Simulation summary

crystal	space group	functional	result
monoclinic ScPtZn11	C2/m	r²SCAN	lightness (L*) 80; a* coordinate in CIELAB color space 5; colour coordinate b* 0.00; chroma C* 5
Zr2AsPS2	Imm2	r²SCAN	distance between the nearest arsenic and phosphorus atoms 2.33 Å; distance between the nearest zirconium and sulfur atoms 2.61 Å